{"formula": "In2Al2PSb3", "sg": "R3m", "xc": "MACE-MPA-0 (machine-learned potential)", "E_form [eV atom⁻¹]": -0.16}
{"formula": "orthorhombic Al2GaAs3", "sg": "No. 44", "case": "at 3 GPa", "xc": "PBEsol", "remark": "without LO-TO splitting", "ω_max(Γ) [cm⁻¹]": 374}
{"formula": "tetragonal RhNiScSi2", "sg": "No. 119", "xc": "r2SCAN-L", "electronic DOS in a window of about ±0.2 eV centered on the Fermi energy [states/eV per atom]": 0.603}
{"formula": "rhombohedral CdRb2Cs2P2", "sg": "No. 166", "xc": "PBEsol", "calculated Eg^dir [eV]": 0.959}
{"formula": "tetragonal RuIr", "sg": "No. 141", "xc": "r2SCAN", "average nearest-neighbour interatomic distance [Å]": 2.695, "lattice parameter a [Å]": 3.813, "lattice constant c [Å]": 7.620, "mean distance d_avg of the 12 nearest atoms from the Ru site [Å]": 2.695}
{"formula": "orthorhombic MoS3", "sg": "No. 60", "xc": "r2SCAN", "remark": "doubtful; without LO-TO splitting", "ω_max(Γ) [cm⁻¹]": 563}
{"formula": "SrPb2SnO", "sg": "P4/mmm", "xc": "HSE06", "aggregate shear-wave velocity VS [km s⁻¹]": 1.918, "Debye temperature from elastic wave velocities [K]": 215.5}
{"formula": "theta-Al2O3", "case": "at 6 GPa", "measured": "Al2O3 (phase not stated) at ambient pressure: thermal conductivity 40 W/(m K) (single crystal, 300 K)", "xc": "r2SCAN", "minimum optical phonon frequency ω_min at the Γ point (imaginary modes negative) [cm⁻¹]": 198.8, "average κL at room temperature [W/m-K]": 47.44, "κl,avg (300 K, no isotope scattering) [W/m-K]": 47.53}
{"formula": "monoclinic ordered YAl0.5In0.5O3", "sg": "No. 8", "xc": "r2SCAN", "minimum optical phonon frequency ω_min at the Γ point (imaginary modes negative) [cm⁻¹]": 88.29}
{"formula": "monoclinic NbMo2TiC2", "sg": "No. 6", "xc": "r2SCAN+rVV10", "E_form [eV atom⁻¹]": -0.48}
{"formula": "tetragonal Mg4RbSb3", "sg": "No. 123", "xc": "TASK", "harmonic mean of the directional hole effective masses [m_e]": 0.600}
{"formula": "orthorhombic Nb5TaAs2P4", "sg": "No. 44", "case": "-1% biaxial strain in the (001) plane", "xc": "PBEsol", "atomic volume [Å3/atom]": 15.9}